Computed values

| Crystal | Space group | System | Functional | Result |
|---|---|---|---|---|
| trigonal MoS$_{8}$Ta$_{4}$ | P$\bar{3}$m1 | +1.5% [0001] uniaxial strain | PBE+D3(BJ) | cell parameter a 3.278 Å; unit-cell parameter c 24.37 Å; mass density 7.884 g/cm³; nearest-neighbor distance averaged over all atoms 2.464 Å; minimum first-shell distance around Ta 2.459 Å; d$_{max}$ from Ta to its first coordination shell 2.476 Å |
| hexagonal S$_{4}$VW | P$\bar{6}$m2 | biaxially strained by -1% in the (0001) plane | PBE+D3(BJ) | cell parameter a 3.115 Å; unit-cell parameter c 11.88 Å; mass density 6.037 g/cm³; nearest-neighbor distance averaged over all atoms 2.366 Å; minimum first-shell distance around V 2.334 Å; d$_{max}$ from V to its first coordination shell 2.334 Å |
| tetragonal CoFe$_{7}$Ni$_{6}$ | P4/mmm | -1.2% [001] uniaxial strain | DFT-PBEsol | cell parameter a 2.477 Å; unit-cell parameter c 24.43 Å; mass density 8.885 g/cm³; nearest-neighbor distance averaged over all atoms 2.470 Å; minimum first-shell distance around Co 2.459 Å; d$_{max}$ from Co to its first coordination shell 2.477 Å |
| rhombohedral CoFeNi$_{2}$ | R$\bar{3}$m | - | DFT-PBEsol | cell parameter a 2.455 Å; unit-cell parameter c 24.28 Å; mass density 9.124 g/cm³; nearest-neighbor distance averaged over all atoms 2.455 Å |